DFT results

According to r2SCAN, the (101̄1) surface plane of zirconium manganese germanide (Zr₂Mn₃Ge) [P6₃/mmc] has a surface energy of 1.9 J/m². At the r2SCAN level, the (103) surface of ThVO4 [I41/a] shows a surface energy of 1.1 J/m². According to r2SCAN, the (0001) surface of ilmenite-type TiSnO3 [R-3] has a surface energy of 0.0 J/m². At the r2SCAN level, the (111) surface of LiTlGe7 [P-43m] shows a surface energy of 0.7 J/m². According to r2SCAN, the (101̄1) surface plane of Zr-Ti-Mo-Fe compound ZrTi₃Mo₂Fe₁₂ [P6̄2m] has a surface energy of 2.6 J/m². At the r2SCAN level, the (311) surface plane of Mg-Co-Ni compound Mg₄CoNi [F4̄3m] shows a surface energy of 1.1 J/m². According to r2SCAN+rVV10, the (211) surface plane of sodium cadmium telluride (Na₂CdTe₂) [Ibam] has a surface energy of 0.4 J/m². According to r2SCAN+rVV10, the (101) surface plane of Zn₂CdTeSe₂ [Cc] has a surface energy of 0.5 J/m². According to r2SCAN+rVV10, the (101) surface plane of Mn₂Zn₆As₂Te₅ [I4̄m2] has a surface energy of 0.6 J/m². At the r2SCAN level, the (112) surface plane of iron silicide (Fe₉Si) [I4₁/a] shows a surface energy of 2.5 J/m². According to r2SCAN, the (112) surface of TaRe2C [I4/mmm] has a surface energy of 2.8 J/m². At the PBEsol level, the (02-21) surface of ZrNb2Fe4Si [R3m] shows a surface energy of 2.7 J/m². According to r2SCAN, the (11-2) surface of BaLa3Y2ScHfO12 [P1] has a surface energy of 1.2 J/m². According to r2SCAN, the (102) surface of ZrTiCr2Ge2 [P21/m] has a surface energy of 1.9 J/m². According to r2SCAN, the (101̄1) surface plane of epsilon-diiron nitride [P3̄1m] has a surface energy of 1.4 J/m². At the r2SCAN level, the (101) surface of Mn2SiO4 [Fddd] shows a surface energy of 0.8 J/m². According to r2SCAN, the (01-1) surface of Al6WO12 [P-1] has a surface energy of 0.8 J/m². At the r2SCAN level, the (011) surface plane of calcium carbide [P2/m] shows a surface energy of 0.6 J/m². According to r2SCAN+rVV10, the (01-15) surface of NaBi2InSe4 [R-3m] has a surface energy of 0.4 J/m². At the r2SCAN level, the (131) surface of Mn3Fe4Pd [Fmmm] shows a surface energy of 1.9 J/m². At the r2SCAN level, the (130) surface plane of indium vanadium molybdenum fluoride (InVMoF₆) [Ima2] shows a surface energy of 0.5 J/m². According to r2SCAN, the (105) surface of Fe6CoPt2 [I4/mmm] has a surface energy of 2.2 J/m². According to r2SCAN, the (510) surface plane of SnCu₃Li₇Na₄Te₉ [C222₁] has a surface energy of 0.3 J/m². At the r2SCAN level, the (112) surface plane of Mn-Ir-Al compound Mn₄Ir₃Al [I4̄m2] shows a surface energy of 2.1 J/m².